tetragonal Zr4Ti4SiGe3 (I4mm, no. 107) by hybrid DFT (HSE06) → calculated Eg 0.00 eV